| Crystal | Symmetry | Functional | Volume [A^3/atom] |
|---|---|---|---|
| Sc2TaN3 | Pnma | r²SCAN | 10.9 |
| La5GdN6 | P1 | r²SCAN | 18.2 |
| ScInMo2O8 | P-3m1 | r²SCAN+U | 17.8 |
| Ac2MgTiS6 | C2/m | r²SCAN | 22.6 |
| Mg2Ni2RhZn5 | P4/mbm | r²SCAN | 14.1 |
| CuMnTeSe | R3m | r²SCAN+rVV10 | 24.6 |
| CrPd9Zn2 | P4/mmm | r²SCAN | 14.6 |
| Gd2AsCl2 | P-3m1 | r²SCAN+rVV10 | 26.2 |